formula, space group, system, method, remark, result
amorphous SiO2 surface with 4.1 OH groups per nm², -, "band of the Si-O stretch of OH bonded to Si (the higher in wavenumber of 2 such; 2 modes per cell) at the reacting site after the step O-H* + SiMe3(NMe2) → O-SiMe2(NMe2)* + CH4, 1.5 nm² cell", rev-vdW-DF2, "one small patch, and a learned potential made the glass; the product may have lower forms", mean length of the stretching bonds 1.618 Å
outward diffusion of O at the Si/Ti-terminated TiSi(210) surface, -, "axes b < c < a, the most weakly bound atom of an adsorbed layer of 10.3 O atoms/nm² (10 per cell), with the others left on the surface, from its most stable site up to 2.15 Å deep to that on the surface", RPBE on rescaled rev-vdW-DF2 geometries, not checked against measurements, overall barrier (without zero-point energy) 0.81 eV
low-density a-InGaZnO4 model with ρ = 4.75 g·cm⁻³, -, "O atom (neighbours Ga at 1.79 Å (which has 4 O), Ga at 1.85 Å (4 O), In at 2.08 Å (6 O)), defect-free, quenched sample 7, 1 eV broadening, energy scale calibrated to ZnO's measured peak", LAK with a full core hole on r2SCAN geometries, not checked against measurements; a learned potential made the glass, peak cross-section of the O K-edge absorption (1st of 4 peaks) 1.00 Mb; peak cross-section of the O K-edge absorption (2nd of 4 peaks) 0.86 Mb; peak cross-section of the O K-edge absorption (3rd of 4 peaks) 0.90 Mb; peak cross-section of the O K-edge absorption (4th of 4 peaks) 0.48 Mb
"bare WC(0001), ending in W", -, "ordered monolayer of the phosphonic acid C4H11O3P (R-PO(OH)2 → RPO3H* + ½ H2, R = butyl), 4.55 molecules per nm², 1 per cell", r2SCAN+rVV10 on rev-vdW-DF2 geometries, not checked against measurements, "reaction energy per molecule (from the uncoated surface and the gas, negative if favourable) -3.25 eV; work function of the uncoated surface 5.15 eV"
Al(CH3)F(ads) → Al(CH3)(ads) + F(ads) on Al-terminated D023-ZrAl3(110), -, -, optB88-vdW//rev-vdW-DF2, this method puts whole depositions too far uphill, reaction energy (each species adsorbed separately) 0.22 eV
ZnO, -, "point defect Ru_{Zn}, net spin 1 μB at charge +3 and 0 μB at charge +2", HSE06 hybrid DFT, "such barriers missed their lab check, and real ones can be far lower", classical capture barrier from the configuration-coordinate curves (electron capture at charge +3) 0.59 eV; Marcus capture barrier (electron capture at charge +3) 0.70 eV; classical capture barrier from the configuration-coordinate curves (hole capture at charge +2) 0.11 eV; Marcus capture barrier (hole capture at charge +2) 0.11 eV
wurtzite AlN, P63mc, "Y on Al's site next to interstitial N, charge +2, spin 1/2, about C1 symmetry, nucleus: Al with 4 N at 1.83 to 2.00 Å, 2.49 Å from the atom with the most spin", PBEsol on HSE06 geometries, the isotropic part lacks core polarization, isotropic ²⁷Al hyperfine coupling a 23.8 MHz; axial ²⁷Al hyperfine coupling b (A∥ = a + 2b) 4.61 MHz
"bare, unpassivated (110) GaAs", -, "Zr atom (bonded to 4 N, and to As of the surface) of intact adsorbed Zr(NMe2)4, coverage 0.74 per nm²", r2SCAN ΔSCF on r2SCAN+rVV10 geometries, "not checked against measurements; less sure, as electrons probably drifted into a level that the hole pulls down; less sure for a transition metal in a compound", core-level Zr 3d5/2 binding-energy shift (relative to Zr bonded to 4 N in gaseous Zr(NMe2)4) 0.70 eV; final-state (screening) part of the Zr 3d5/2 shift (relative to Zr bonded to 4 N in gaseous Zr(NMe2)4) -1.64 eV
Pt(MeCp)Me3 adsorbed on bare β-Si3N4(0001), -, "coverage 0.67 per nm², intact", r2SCAN+rVV10, "partly dissociated, with a bond stretched by over 18%; the surface is metastable, as it has a lower form; at best metastable, as a reacted form is lower in r2SCAN+rVV10", shortest bond from adsorbate Pt to surface N 2.30 Å; shortest bond from adsorbate C to surface Si 1.89 Å; largest change in Pt-C bond length on adsorption 0.771 Å; largest change in C-C bond length on adsorption 0.076 Å; largest change in C-H bond length on adsorption 0.023 Å
In2O3 in the amorphous state, -, "O atom (bonded to 4 In; 2.59 Å from the defect) at an O vacancy holding one H (charge +1; as H on metal; the missing O was bonded to 4 In; nearest metals In at 2.3 Å, In at 2.4 Å, In at 2.5 Å, In at 2.5 Å and In at 3.0 Å)", HSE06 on r2SCAN geometries, such values missed their lab check; a learned potential made the glass, quadrupole coupling C_Q of ¹⁷O -3.36 MHz
MoN, Pnma, "Cd migration by the interstitial mechanism, axes b < c < a", r2SCAN meta-GGA, "not checked against measurements; the perfect host can distort, which makes this less sure", "migration barrier (along [010]) 2.75 eV; migration barrier (within the (001) plane) 3.00 eV; migration barrier (in all three dimensions) 3.19 eV; solution energy at the highest saddle (against bulk Cd) 13.55 eV; energy of the true interstitial above the lowest form, where it takes a host atom's site 2.43 eV; migration barrier as a true interstitial, never resting on a host atom's site 0.80 eV"
"hydroxylated monoclinic HfO2(-111), with 2.3 terminal OH and 2.3 bridging OH per nm²", -, "band of the antisymmetric Mo-F stretch of F bonded to Mo (one mode per cell) at the reacting site after the step O-H* + MoF6 → O-MoF5* + HF, 1.3 nm² cell", rev-vdW-DF2, "such values missed their lab check in r2SCAN+rVV10; other bonds also changed, which the equation doesn't show; the product may have lower forms", harmonic wavenumber 621 cm-1